At the DFT-r2SCAN level, the (0001) surface of hcp Zn (P63/mmc) shows a specific surface energy of 0.39 J m-2. In the lab, the (0001) surface of Zn (P63/mmc) shows a surface energy of 0.4 J/m² (single crystal, (0001) face, 298 K, approximate value, cleavage).
At the DFT-r2SCAN level, orthorhombic ZnBe₂O₃(1 5 0) surface (Cmc2₁) shows a specific surface energy of 1.18 J m-2.
According to r2SCAN+rVV10, tetragonal ThNTe(1 0 5) surface (I4/mmm) has a specific surface energy of 0.87 J m-2.
According to r2SCAN+rVV10, the (001) surface of ZrSiTe (I4/mmm) has a specific surface energy of 0.21 J m-2.
According to r2SCAN+rVV10, hexagonal ThAuSi(11-22) surface (P-6m2) has a specific surface energy of 1.64 J m-2.
At the DFT-r2SCAN level, tetragonal Mg₂Pt(1 0 5) surface (I4/mmm) shows a specific surface energy of 0.94 J m-2.
At the DFT-PBE level, tetragonal Y₂Fe(1 0 0) surface (I4/mcm) shows a specific surface energy of 0.74 J m-2.
According to DFT-PBE, the (100) surface of CaLa3 (Pm-3m) has a specific surface energy of 0.68 J m-2.
According to DFT-r2SCAN, the (0001) surface of TaAlB4 (P6/mmm) has a specific surface energy of 1.32 J m-2.
According to r2SCAN+rVV10, the (2 0 1) face of demicheleite-(I) (BiSI) (Pnma) has a specific surface energy of 0.25 J m-2.
According to DFT-r2SCAN, orthorhombic IrB₃S₃(1 0 1) surface (Cmc2₁) (remark: may be polar) has a specific surface energy of 1.21 J m-2.
According to DFT-r2SCAN, trigonal ThCu₂P₂(01-11) surface (P-3m1) has a specific surface energy of 0.70 J m-2.
According to r2SCAN+rVV10, MoSi2-type Hf₂Cu(1 1 0) surface has a specific surface energy of 2.32 J m-2.
According to DFT-r2SCAN, the (100) surface of CaOsSi3 (I4mm) has a specific surface energy of 1.22 J m-2.
According to DFT-r2SCAN, the (210) surface of SmPtGe (Pnma) has a specific surface energy of 1.27 J m-2.
At the DFT-r2SCAN level, CaBe2Ge2-type LaPt₂Ge₂(1 0 1) surface shows a specific surface energy of 1.19 J m-2.
At the r2SCAN+rVV10 level, trigonal HgSnCl₆(0001) surface (P312) (alternate slab termination) (remark: may be polar) shows a specific surface energy of 0.72 J m-2.
According to DFT-PBE, tetragonal CsRh₂SbAs(0 0 1) surface (I4mm) has a specific surface energy of 0.23 J m-2.
According to DFT-PBE, orthorhombic Sr₃Cu₂Au₂(0 1 0) surface (Immm) has a specific surface energy of 0.37 J m-2.
According to DFT-r2SCAN, the (0001) surface of Lu5Ir3 (P63/mcm) has a specific surface energy of 1.15 J m-2.
According to DFT-PBE, tetragonal Th₂Al(1 1 2) surface (I4/mcm) has a specific surface energy of 1.25 J m-2.
According to r2SCAN+rVV10, the (10-11) surface of LaPt (P-6m2) has a specific surface energy of 0.92 J m-2.
According to r2SCAN+rVV10, rhombohedral CdI₂(10-14) surface (R-3m) has a specific surface energy of 0.24 J m-2.
At the r2SCAN+rVV10 level, hexagonal Ti₂InN(10-12) surface (P6₃/mmc) shows a specific surface energy of 2.02 J m-2.